* Ga2Al3As5 (space group I-4m2): r2SCAN+SOC formation energy -0.56 eV per atom